First-principles data

When Ga2GeSe [#115] is calculated with r2SCAN+rVV10, the heat of formation is -0.32 eV per atom.
When Sc2PtSn [P21/m] is calculated with r²SCAN, the heat of formation is -1.04 eV per atom.
When V2ThCaO8 [#119] is calculated with HSE, the heat of formation is -3.10 eV per atom.
We ran HSE on monoclinic sodium nickel oxide and found that its heat of formation is -1.35 eV per atom.
When cubic boron arsenide is calculated with B3LYP, the heat of formation is -0.04 eV per atom.
When AlHg2CuS4 [#82] is calculated with r2SCAN+rVV10, the heat of formation is -0.59 eV per atom.
When Ag2PbF8 [C2/m] is calculated with r2SCAN+rVV10, the heat of formation is -1.65 eV per atom.
When ordered InAs0.75P0.25 [#215] is calculated with r2SCAN+rVV10, the heat of formation is -0.35 eV per atom.
We ran r²SCAN on KNdZnTe3 [Cmcm] and found that its heat of formation is -1.29 eV per atom.
We ran r²SCAN on Ba2YbNbO6 (barium ytterbium niobate) [#225] and found that its heat of formation is -3.30 eV per atom.
When ordered Mg0.75Zn0.25Te [#215] is calculated with HSEsol, the heat of formation is -0.90 eV per atom.
We ran r²SCAN on Cu2ZnSnSe2S2 [Fmm2] and found that its heat of formation is -0.52 eV per atom.
We ran r²SCAN on ZnSr3Na3 [#44] and found that its heat of formation is 0.04 eV per atom.
When AlBa2 [#12] is calculated with r2SCAN+rVV10, the heat of formation is -0.14 eV per atom.
We ran r2SCAN+rVV10 on WRu3 [P-6m2] and found that its heat of formation is 0.08 eV per atom.
When In3Pt4Sr2 [#64] is calculated with r²SCAN, the heat of formation is -0.81 eV per atom.
When GaAl2P3 [P3m1] is calculated with r²SCAN, the heat of formation is -0.67 eV per atom.
When double perovskite bismuth nickel manganese oxide [#14] is calculated with r2SCAN+rVV10, the heat of formation is -1.56 eV per atom.
When Cs2PbO2 [P-1] is calculated with r2SCAN+rVV10, the heat of formation is -1.43 eV per atom.
When KBaGdWO6 [F-43m] is calculated with r²SCAN, the heat of formation is -2.95 eV per atom.
When TiSBr [#59] is calculated with rev-vdW-DF2, the heat of formation is -1.42 eV per atom.
We ran r²SCAN on Ta3TiN4 [#221] and found that its heat of formation is -1.24 eV per atom.
We ran GGA-PBEsol on VMgB4 [#191] and found that its heat of formation is -0.46 eV per atom.
When Ti2NbO6 [P42/mnm] is calculated with r²SCAN, the heat of formation is -3.14 eV per atom.